## ZrPtSe2Te2 [P3m1], As(Se) center (next to 3 Zr), site fraction 1/8
LDA results
remark: doubtful: it includes the strain energy of another functional's geometry
substitution energy: 1.12 eV

## Zr4GaSb [P4/mcc], Va(Ga)^{0} center, 24-atom supercell, referenced to the pure elements
PET-MAD-S 1.6 (machine-learned potential) results
energy of formation: 2.90 eV

## Mg4IrCu [P4/mmm]
HSE06 results
DOS within ~0.2 eV of EF: 0.243 states/eV per atom

## Zr3O2, slab cut parallel to the (10-11) plane, thickness ≈ 12 Å
OFR2 results
DOS within ~0.2 eV of EF: 0.524 states/eV per atom

## Nb2RhCo2 (1 0 0) surface [P4/mbm], 13.5 Å thick layer
GGA-PBEsol results
DOS within ~0.2 eV of EF: 0.959 states/eV per atom

## Sr2NiSi3 [Pmm2], Va(Si)^{0} center (next to 2 Ni and 1 Si), 24 atoms per supercell
MS1 results
DOS within ~0.4 eV of EF: 0.378 states/eV per atom

## beta1-Cu3Al, Li(Cu) center (next to 4 Al and 4 Cu), with 16.7% lithium
optB86b-vdW results
DOS within ~0.4 eV of EF: 0.269 states/eV per atom

## Ta2Mn3Si [P63/mmc], (10-10) surface, 12.5 Å film
GGA-PBEsol results
surface energy σ: 3.43 J/m²

## Nb2RhAu2 [Immm]
GGA-PBEsol results
mean atomic volume: 16.2 Å^3/atom

## vanadium monoselenide (VSe) [Cmcm], Nb(V) center, site fraction 1/16
WC results
remark: doubtful: it includes the strain energy of another functional's geometry
substitution energy: 0.70 eV

## BaScTe3 [C2/m], (110) surface, 11.0 Å film
HISS+SOC results
computed electronic band gap: 1.93 eV

## hexagonal Na3P [P63/mmc], (10-10) surface, 17.1 Å film
LDA results
WF: 3.16 eV

## SrZrPd2 [P4/mmm], Va(Zr)^{0} center, 32-atom supercell, referenced to the pure elements
r²SCAN results
energy of formation: 2.73 eV

## BeHgS2 [Pmn21]
GGA-PBEsol results
hole eff. mass (directional harmonic avg.): 0.914 m_e
polycrystalline shear modulus in the Voigt-Reuss-Hill approximation: 32.17 GPa
polycrystalline Young's modulus (Hill): 84.00 GPa
νH: 0.305
longitudinal acoustic velocity (polycrystalline average): 4.360 km/s

## Hf2Zr3MoN6 [P31m], Mo(Hf)^{0} center, 36 atoms per supercell
r²SCAN results
mean radial displacement of the defect's first coordination shell (positive outward): -0.041 Å
maximum host-atom displacement: 0.044 Å

## triclinic copper tungstate [P-1], Bi(W) center, site fraction 1/4
N12 results
remark: not the ground state; doubtful: it includes the strain energy of another functional's geometry
substitution energy: 6.60 eV